First-principles data

| compound | space group | case | functional | remark | formation energy [eV] |
|---|---|---|---|---|---|
| hexagonal intermetallic SrAu₅ | P6/mmm, no. 191 | V_Sr[0] center, 54-atom cell, Au-rich growth conditions | DFT (LDA) | doubtful: it includes the strain energy of another functional's geometry | 2.45 |
| rhombohedral TiSn₃S₈ (titanium tin sulfide) | R3̄m, no. 166 | V_S[0] center (next to 3 Sn), 24 atoms per supercell, pure elements as reference | DFT (LDA) | doubtful: it includes the strain energy of another functional's geometry | 1.25 |
| tetragonal ordered Hf₀.₇₅Zr₀.₂₅O₂ | I4̄2m, no. 121 | Hᵢ[0] center, 24 atoms per supercell, pure elements as reference | AM05 | doubtful: it includes the strain energy of another functional's geometry | 2.68 |
| triclinic InGaAlSb₃ (indium gallium aluminum antimonide) | P1, no. 1 | Ga_In[0] center (site 1 of 2), 24 atoms per supercell, pure elements as reference | PET-OMAD-S (machine-learned potential) | - | -0.07 |